DFT results

Mo(110) (clean surface), (diisopropylamino)silane adsorbed on a full inhibitor layer of (dimethylamino)trimethylsilane (bound by SiMe3(NMe2) → SiC5H14N* + ½ H2; 2.0 per nm²), less one molecule per cell,, simulation cell cross-section 1.54 nm²
functional: r2SCAN+rVV10
shortest adsorbate–surface H–Mo distance (H of the adsorbate, Mo of the surface): 1.79 Å
shortest adsorbate–surface Si–Mo distance (Si of the adsorbate, Mo of the surface): 2.46 Å
vertical position of the precursor's Si atom relative to the topmost non-hydrogen atom of the unperturbed layer, positive above: -2.9 Å
Q_Bader(adsorbate): -0.78 e